MACE-MPA-0+D3(BJ) (machine-learned potential) run on Cd3Zn2Se3Te2 (space group Cm) finished: shear modulus (Hill average) = 15.20 GPa, Young's modulus (Hill average) = 41.17 GPa, Poisson's ratio (Hill average) = 0.354, longitudinal speed of sound in a polycrystal = 3.471 km/s, transverse speed of sound in a polycrystal = 1.651 km/s, elastic Debye temperature = 180.8 K
PET-MAD-S 1.6 (machine-learned potential) run on LaYTl2Te2S2 (space group #10) finished: shear modulus (Hill average) = 19.32 GPa, Young's modulus (Hill average) = 48.24 GPa, highest zone-centre vibration of the computed cell = 227.2 cm⁻¹, Poisson's ratio (Hill average) = 0.249, longitudinal speed of sound in a polycrystal = 3.103 km/s, transverse speed of sound in a polycrystal = 1.794 km/s
PET-MAD-S 1.6+D3(BJ) (machine-learned potential) run on NaAlP2Se4S2 (space group #1) finished: shear modulus (Hill average) = 16.26 GPa, Young's modulus (Hill average) = 40.83 GPa, highest zone-centre vibration of the computed cell = 521.6 cm⁻¹, energy of mixing from NaAlP2Se6 and NaAlP2S6 in the C2 structure = 5.574 meV/atom, Poisson's ratio (Hill average) = 0.255
PET-MAD-S 1.6 (machine-learned potential) run on NbRh7 (space group #225) finished: shear modulus (Hill average) = 130.6 GPa, Young's modulus (Hill average) = 332.8 GPa, elastic constant C11 = 365.7 GPa, elastic constant C12 = 185.2 GPa, elastic constant C44 = 167.3 GPa, Poisson's ratio (Hill average) = 0.274
SevenNet-l3i5 (machine-learned potential) run on Ba2PdPtTe2 (space group #7) finished: shear modulus (Hill average) = 20.11 GPa, Young's modulus (Hill average) = 54.30 GPa, highest zone-centre vibration of the computed cell = 135.0 cm⁻¹, energy of mixing from BaPdTe and BaPtTe in the I41md structure = 7.715 meV/atom, Poisson's ratio (Hill average) = 0.350, longitudinal speed of sound in a polycrystal = 3.385 km/s
DFT-PBEsol run on Ag2AlF5 (space group Immm) finished: shear modulus (Hill average) = 20.87 GPa, Young's modulus (Hill average) = 57.20 GPa, Poisson's ratio (Hill average) = 0.370, longitudinal speed of sound in a polycrystal = 4.304 km/s, transverse speed of sound in a polycrystal = 1.954 km/s
AM05 run on NaPbH (space group P21/m) finished: shear modulus (Hill average) = 8.19 GPa, Young's modulus (Hill average) = 20.93 GPa, Poisson's ratio (Hill average) = 0.277, longitudinal speed of sound in a polycrystal = 2.179 km/s, transverse speed of sound in a polycrystal = 1.210 km/s, elastic Debye temperature = 141.3 K
PET-OMat-S (machine-learned potential) run on PtAu2Cu (space group #65) finished: shear modulus (Hill average) = 35.90 GPa, Young's modulus (Hill average) = 100.3 GPa, Poisson's ratio (Hill average) = 0.397, longitudinal speed of sound in a polycrystal = 3.514 km/s, transverse speed of sound in a polycrystal = 1.455 km/s, elastic Debye temperature = 194.6 K
PET-MAD-S 1.6 (machine-learned potential) run on TiMo3Si2 (space group #42) finished: shear modulus (Hill average) = 116.4 GPa, Young's modulus (Hill average) = 289.5 GPa, highest zone-centre vibration of the computed cell = 448.2 cm⁻¹, energy of mixing from Ti2Si and Mo2Si in the I4/mcm structure = -44.71 meV/atom, Poisson's ratio (Hill average) = 0.244, longitudinal speed of sound in a polycrystal = 6.785 km/s
PET-OMat-S (machine-learned potential) run on ZrNiAs (space group P63/mmc) finished: shear modulus (Hill average) = 74.56 GPa, Young's modulus (Hill average) = 192.2 GPa, elastic constant C11 = 275.4 GPa, elastic constant C12 = 155.5 GPa, elastic constant C13 = 80.90 GPa, elastic constant C33 = 216.1 GPa
PET-OMat-S (machine-learned potential) run on Mo2RhNi (space group #47) finished: shear modulus (Hill average) = 108.6 GPa, Young's modulus (Hill average) = 283.7 GPa, Poisson's ratio (Hill average) = 0.307, longitudinal speed of sound in a polycrystal = 6.089 km/s, transverse speed of sound in a polycrystal = 3.216 km/s, elastic Debye temperature = 444.3 K
DFT-PBEsol run on Ag2HfCl6 (space group R-3) finished: shear modulus (Hill average) = 6.25 GPa, Young's modulus (Hill average) = 16.44 GPa, elastic constant C11 = 20.53 GPa, elastic constant C12 = 11.21 GPa, elastic constant C13 = 9.77 GPa
MACE-MPA-0 (machine-learned potential) run on NbV2C2 (space group #166) finished: shear modulus (Hill average) = 112.5 GPa, Young's modulus (Hill average) = 290.2 GPa, elastic constant C11 = 420.2 GPa, elastic constant C12 = 110.4 GPa, elastic constant C13 = 151.4 GPa, elastic constant C33 = 401.3 GPa
PET-MAD-S 1.6 (machine-learned potential) run on Mg6CdO7 (space group R-3m) finished: shear modulus (Hill average) = 110.8 GPa, Young's modulus (Hill average) = 270.0 GPa, elastic constant C11 = 314.6 GPa, elastic constant C12 = 82.08 GPa, elastic constant C13 = 73.86 GPa, elastic constant C33 = 348.2 GPa
DFT-PBEsol run on Ga4SnBi2Se (space group #121) finished: shear modulus (Hill average) = 21.88 GPa, Young's modulus (Hill average) = 56.32 GPa, elastic constant C11 = 63.88 GPa, elastic constant C12 = 34.60 GPa, elastic constant C13 = 33.81 GPa, elastic constant C33 = 64.09 GPa
Stillinger-Weber (force field) run on Cd3Zn5S6Se2 (space group #156) finished: shear modulus (Hill average) = 35.34 GPa, Young's modulus (Hill average) = 92.11 GPa, elastic constant C11 = 128.8 GPa, elastic constant C12 = 53.46 GPa, elastic constant C13 = 51.09 GPa, elastic constant C33 = 133.5 GPa
PET-OMAD-S (machine-learned potential) run on Nb4Pt (space group #69) finished: shear modulus (Hill average) = 48.03 GPa, Young's modulus (Hill average) = 132.1 GPa, Poisson's ratio (Hill average) = 0.375, longitudinal speed of sound in a polycrystal = 4.654 km/s, transverse speed of sound in a polycrystal = 2.081 km/s, elastic Debye temperature = 272.0 K
PET-OMAD-S (machine-learned potential) run on KGaAsH (space group #156) finished: shear modulus (Hill average) = 26.54 GPa, Young's modulus (Hill average) = 62.80 GPa, elastic constant C11 = 86.83 GPa, elastic constant C12 = 22.68 GPa, elastic constant C13 = 11.83 GPa, elastic constant C33 = 47.08 GPa
DFT-r2SCAN run on B2AsBi (space group P-4m2) finished: shear modulus (Hill average) = 91.63 GPa, Young's modulus (Hill average) = 213.3 GPa, elastic constant C11 = 241.8 GPa, elastic constant C12 = 17.16 GPa, elastic constant C13 = 56.10 GPa
PET-OMat-S+D3(BJ) (machine-learned potential) run on K4SnPbSe2Te2 (space group #6) finished: shear modulus (Hill average) = 4.98 GPa, Young's modulus (Hill average) = 13.43 GPa, highest zone-centre vibration of the computed cell = 214.6 cm⁻¹, energy of mixing from K2PbSeTe and K2SnSeTe in the P21/m structure = 0.263 meV/atom, Poisson's ratio (Hill average) = 0.348, longitudinal speed of sound in a polycrystal = 2.371 km/s
PET-MAD-S 1.6 (machine-learned potential) run on Sr2Ca2Mg2P2BiSb (space group #8) finished: shear modulus (Hill average) = 25.23 GPa, Young's modulus (Hill average) = 62.41 GPa, highest zone-centre vibration of the computed cell = 305.2 cm⁻¹, energy of mixing from SrCaMgPSb and SrCaMgPBi in the Cmc21 structure = 0.536 meV/atom, Poisson's ratio (Hill average) = 0.237, longitudinal speed of sound in a polycrystal = 4.274 km/s
PET-MAD-S 1.6 (machine-learned potential) run on Be3HgS2Se2 (space group #42) finished: shear modulus (Hill average) = 42.38 GPa, Young's modulus (Hill average) = 107.5 GPa, highest zone-centre vibration of the computed cell = 567.2 cm⁻¹, energy of mixing from Be2SSe and Hg2SSe in the P-4m2 structure = 44.17 meV/atom, Poisson's ratio (Hill average) = 0.268, longitudinal speed of sound in a polycrystal = 5.110 km/s
DFT-HSE06 run on BaSrPd2Zn2 (space group #164) finished: shear modulus (Hill average) = 19.62 GPa, Young's modulus (Hill average) = 51.45 GPa, elastic constant C11 = 82.31 GPa, elastic constant C12 = 47.56 GPa, elastic constant C13 = 28.71 GPa, elastic constant C33 = 53.25 GPa
MACE-MPA-0 (machine-learned potential) run on Nb3Al5 (space group #42) finished: shear modulus (Hill average) = 45.22 GPa, Young's modulus (Hill average) = 122.9 GPa, Poisson's ratio (Hill average) = 0.359, longitudinal speed of sound in a polycrystal = 6.331 km/s, transverse speed of sound in a polycrystal = 2.972 km/s, elastic Debye temperature = 389.1 K